AuScBa(101) surface (P4/nmm, tetragonal), 12.1 Å thick
functional: r2SCAN+SOC
density of states within about 0.2 eV of the Fermi level: 1.298 states/eV per atom